DFT results

low-cristobalite SiO2(101) carrying 4.9 single (Q³) SiOH groups per 100 Å², reaction O-AlMeCl* + H2O2 → O-AlCl(OMe)* + H2O (oxidant's insertion; following O-H* + AlMe2Cl → O-AlMeCl* + CH4; the grafted Al is bonded to one O and one OH of the surface), 1.63 nm² surface cell by r²SCAN+rVV10 => newly formed Al–O bond distance in the final state 1.69 Å, newly formed C–O bond distance in the final state 1.41 Å